Computed values

Q: What does HSE06 on r2SCAN geometries give for an O atom (bonded to 2 In, 1 Ga and 1 Zn; 3.35 Å from the defect) at interstitial H (charge -1; as a hydroxyl; nearest metals Ga at 2.3 Å, In at 2.5 Å, In at 2.7 Å, In at 2.9 Å and Zn at 3.2 Å) in In-Ga-Zn oxide (amorphous, 2:2:1 metal atomic ratio) (remark: such values missed their lab check; a learned potential made the glass; metals trap two of the electrons, and in HSE06 such forms are almost never as stable as charge +1)?
A: The electric quadrupole coupling constant C_Q of the O-17 nucleus is 3.30 MHz.

Task: estimate the LAK on r2SCAN geometries result for an O atom (bonded to 3 In and 1 Zn; 2.83 Å from the defect) at an O vacancy (charge +2; the missing O was bonded to 4 In; nearest metals In at 2.3 Å, In at 2.5 Å, In at 2.6 Å, In at 2.7 Å and Zn at 3.2 Å) in amorphous indium-zinc oxide (5:1 In:Zn) (remark: such values missed their lab check; a learned potential made the glass; the sign means little, as η is near 1).
Answer: electric quadrupole coupling constant C_Q of the O-17 nucleus 2.64 MHz

Task: estimate the LAK on r2SCAN geometries result for an O atom (bonded to 1 In and 3 Zn; 3.99 Å from the defect) at an O vacancy holding two H (charge +2; as one H on metal and a hydroxyl; the missing O was bonded to 1 In and 2 Zn; nearest metals Zn at 1.9 Å, In at 2.2 Å, Zn at 2.4 Å, In at 3.1 Å and Zn at 3.6 Å) in In-Ga-Zn oxide (amorphous, 2:1:3 metal atomic ratio) (remark: such values missed their lab check; a learned potential made the glass; the sign means little, as η is near 1).
Answer: electric quadrupole coupling constant C_Q of the O-17 nucleus -1.54 MHz

Task: estimate the HSE06 on r2SCAN geometries result for an O atom (bonded to 3 Ga; 2.66 Å from the defect) at an O vacancy (charge +2; the missing O was bonded to 2 In and 1 Ga; nearest metals In at 2.2 Å, In at 2.4 Å, Ga at 2.8 Å, Ga at 3.1 Å and Ga at 3.4 Å) in amorphous indium-gallium oxide (1:1 In:Ga) (remark: such values missed their lab check; a learned potential made the glass; includes a lasting rearrangement of the glass).
Answer: electric quadrupole coupling constant C_Q of the O-17 nucleus 4.70 MHz

Q: What does HSE06 on r2SCAN geometries give for an O atom (bonded to 1 In, 1 Ga and 1 Zn at 1.79 to 2.15 Å) in melt-quenched amorphous InGaZnO$_4$ (quench rate 3 K/ps) (non-defective cell, melt-quench realization 5) (remark: such values missed their lab check; a learned potential made the glass)?
A: The electric quadrupole coupling constant C_Q of the O-17 nucleus is 5.71 MHz.

Task: estimate the HSE06 on r2SCAN geometries result for an O atom (bonded to 1 Ga and 2 Zn; 3.77 Å from the defect) at interstitial H (charge +1; as a hydroxyl; nearest metals Ga at 2.4 Å, Ga at 2.5 Å, Zn at 2.8 Å, Zn at 2.9 Å and Zn at 3.3 Å) in amorphous gallium-zinc oxide (2:1 Ga:Zn) (remark: such values missed their lab check; a learned potential made the glass; includes a lasting rearrangement of the glass).
Answer: electric quadrupole coupling constant C_Q of the O-17 nucleus 4.13 MHz

Task: estimate the r²SCAN result for an O atom (bonded to 2 Ga and 1 Zn; 2.40 Å from the defect) at interstitial H (charge -1; as H on metal; nearest metals Zn at 1.6 Å, Zn at 1.9 Å, Ga at 2.2 Å, Ga at 3.0 Å and Ga at 3.1 Å) in amorphous gallium-zinc oxide (1:1 Ga:Zn) (remark: such values missed their lab check; a learned potential made the glass; usually not the lowest form at this charge).
Answer: electric quadrupole coupling constant C_Q of the O-17 nucleus 4.56 MHz and η$_Q$ 0.34

Q: What does LAK on r2SCAN geometries give for an O atom (bonded to 3 In and 1 Zn; 3.82 Å from the defect) at an O vacancy holding two H (charge 0; as two H on metals; the missing O was bonded to 2 In and 2 Zn; nearest metals In at 2.1 Å, Zn at 2.2 Å, Zn at 2.3 Å, In at 2.3 Å and Zn at 3.3 Å) in amorphous In-Zn oxide (In:Zn = 2:1) (remark: such values missed their lab check; a learned potential made the glass)?
A: The electric quadrupole coupling constant C_Q of the O-17 nucleus is 2.90 MHz.

Task: estimate the HSE06 on r2SCAN geometries result for an O atom (bonded to 3 In; 3.31 Å from the defect) at an O vacancy holding two H (charge +2; as one H on metal and a hydroxyl; the missing O was bonded to 2 In and 2 Zn; nearest metals Zn at 1.9 Å, In at 2.2 Å, In at 2.2 Å, Zn at 2.6 Å and Zn at 3.5 Å) in In-Ga-Zn oxide (amorphous, 2:1:1 metal atomic ratio) (remark: such values missed their lab check; a learned potential made the glass).
Answer: electric quadrupole coupling constant C_Q of the O-17 nucleus 4.19 MHz

Q: What does LAK on r2SCAN geometries give for an O atom (bonded to 3 In; 3.16 Å from the defect) at an O vacancy (charge +2; the missing O was bonded to 1 In, 1 Ga and 2 Zn; nearest metals In at 2.3 Å, Zn at 2.4 Å, Zn at 2.5 Å, Ga at 3.1 Å and Zn at 3.2 Å) in In-Ga-Zn oxide (amorphous, 4:1:1 metal atomic ratio) (remark: such values missed their lab check; a learned potential made the glass; includes a lasting rearrangement of the glass)?
A: The electric quadrupole coupling constant C_Q of the O-17 nucleus is 5.33 MHz.

Q: What does r²SCAN give for an O atom (bonded to 2 In and 2 Zn; 3.22 Å from the defect) at an O vacancy holding one H (charge -1; as H on metal; the missing O was bonded to 1 Ga and 2 Zn; nearest metals In at 1.6 Å, In at 1.8 Å, Zn at 1.9 Å, Zn at 3.5 Å and In at 3.6 Å) in In-Ga-Zn oxide (amorphous, 5:1:3 metal atomic ratio) (remark: such values missed their lab check; a learned potential made the glass; it may ionize in a larger cell; metals trap two of the electrons, and in HSE06 such forms are almost never as stable as charge +1)?
A: The electric quadrupole coupling constant C_Q of the O-17 nucleus is 3.10 MHz and the η$_Q$ is 0.54.

Task: estimate the HSE06 on r2SCAN geometries result for an O atom (bonded to 1 In and 3 Zn; 3.23 Å from the defect) at an O vacancy (charge +2; the missing O was bonded to 4 Zn; nearest metals Zn at 1.9 Å, Zn at 2.0 Å, Zn at 2.1 Å, Zn at 2.5 Å and Zn at 2.9 Å) in amorphous In-Zn oxide (In:Zn = 1:5) (remark: such values missed their lab check; a learned potential made the glass).
Answer: electric quadrupole coupling constant C_Q of the O-17 nucleus 1.07 MHz

Task: estimate the LAK on r2SCAN geometries result for an O atom (bonded to 2 In, 1 Ga and 1 Zn at 1.84 to 2.32 Å) in amorphous In-Ga-Zn oxide (In:Ga:Zn = 3:1:1) (defect-free, quenched sample 3) (remark: such values missed their lab check; a learned potential made the glass).
Answer: electric quadrupole coupling constant C_Q of the O-17 nucleus -2.64 MHz

Q: What does r²SCAN give for an O atom (bonded to 4 In; 3.66 Å from the defect) at an O vacancy (charge 0; the missing O was bonded to 2 In, 1 Ga and 1 Zn; nearest metals Zn at 1.5 Å, In at 1.9 Å, Ga at 2.5 Å, In at 2.6 Å and Zn at 3.1 Å) in In-Ga-Zn oxide (amorphous, 2:1:2 metal atomic ratio) (remark: such values missed their lab check; a learned potential made the glass)?
A: The electric quadrupole coupling constant C_Q of the O-17 nucleus is 1.79 MHz and the η$_Q$ is 0.41.

Q: What does LAK on r2SCAN geometries give for an O atom (bonded to 2 In and 1 Ga; 3.45 Å from the defect) at an O vacancy holding one H (charge +1; as H on metal; the missing O was bonded to 3 In and 1 Ga; nearest metals In at 2.1 Å, Ga at 2.1 Å, In at 2.4 Å, In at 2.6 Å and In at 3.3 Å) in amorphous indium-gallium oxide (2:1 In:Ga) (remark: such values missed their lab check; a learned potential made the glass)?
A: The electric quadrupole coupling constant C_Q of the O-17 nucleus is 4.18 MHz.

Task: estimate the HSE06 on r2SCAN geometries result for an O atom (bonded to 3 Zn; 2.20 Å from the defect) at an O vacancy holding two H (charge +2; as one H on metal and a hydroxyl; the missing O was bonded to 4 Zn; nearest metals Zn at 2.0 Å, Zn at 2.3 Å, Zn at 2.3 Å, Zn at 2.3 Å and Zn at 3.5 Å) in In-Ga-Zn oxide (amorphous, 1:1:4 metal atomic ratio) (remark: such values missed their lab check; a learned potential made the glass).
Answer: electric quadrupole coupling constant C_Q of the O-17 nucleus 4.07 MHz

Task: estimate the HSE06 on r2SCAN geometries result for an O atom (bonded to 3 In and 1 Zn; to 2 In and 2 Zn without the defect; 3.58 Å from the defect) at an O vacancy holding one H (charge +1; as H on metal; the missing O was bonded to 3 In and 1 Zn; nearest metals In at 2.0 Å, In at 2.3 Å, In at 2.5 Å, Zn at 2.6 Å and Zn at 2.6 Å) in amorphous indium-zinc oxide (1:1 In:Zn) (remark: such values missed their lab check; a learned potential made the glass).
Answer: electric quadrupole coupling constant C_Q of the O-17 nucleus -1.29 MHz

Q: What does HSE06 on r2SCAN geometries give for an O atom (bonded to 1 In, 1 Ga and 2 Zn; 3.16 Å from the defect) at interstitial H (charge +1; as a hydroxyl; nearest metals In at 2.5 Å, In at 2.7 Å, In at 2.7 Å, In at 2.9 Å and Ga at 2.9 Å) in In-Ga-Zn oxide (amorphous, 3:2:1 metal atomic ratio) (remark: such values missed their lab check; a learned potential made the glass)?
A: The electric quadrupole coupling constant C_Q of the O-17 nucleus is -2.54 MHz.

Q: What does r²SCAN give for an O atom (bonded to 4 In; to 3 In without the defect; 3.99 Å from the defect) at interstitial H (charge -1; as H on metal; nearest metals In at 1.8 Å, In at 1.9 Å, Ga at 2.8 Å, Ga at 3.2 Å and In at 3.5 Å) in amorphous indium-gallium oxide (3:1 In:Ga) (remark: such values missed their lab check; a learned potential made the glass; usually not the lowest form at this charge)?
A: The electric quadrupole coupling constant C_Q of the O-17 nucleus is -2.93 MHz and the η$_Q$ is 0.19.

Task: estimate the r²SCAN result for an O atom (bonded to 1 In, 1 Ga and 2 Zn at 1.93 to 2.10 Å) in amorphous In-Ga-Zn oxide (In:Ga:Zn = 1:3:6) (defect-free, quenched sample 2) (remark: such values missed their lab check; a learned potential made the glass).
Answer: electric quadrupole coupling constant C_Q of the O-17 nucleus -2.54 MHz and η$_Q$ 0.42

Task: estimate the HSE06 on r2SCAN geometries result for an O atom (bonded to 2 Ga; 3.40 Å from the defect) at interstitial H (charge -1; as a hydroxyl; nearest metals Ga at 2.3 Å, Zn at 2.3 Å, In at 2.6 Å, Ga at 2.8 Å and Ga at 3.0 Å) in In-Ga-Zn oxide (amorphous, 1:2:1 metal atomic ratio) (remark: such values missed their lab check; a learned potential made the glass; it may ionize in a larger cell; metals trap two of the electrons, and in HSE06 such forms are almost never as stable as charge +1).
Answer: electric quadrupole coupling constant C_Q of the O-17 nucleus -5.80 MHz

Q: What does LAK on r2SCAN geometries give for an O atom (bonded to 4 In; 3.82 Å from the defect) at interstitial H (charge +1; as a hydroxyl; nearest metals In at 2.9 Å, In at 2.9 Å, In at 2.9 Å, In at 3.1 Å and In at 3.1 Å) in amorphous In2O3 (remark: such values missed their lab check; a learned potential made the glass)?
A: The electric quadrupole coupling constant C_Q of the O-17 nucleus is -2.13 MHz.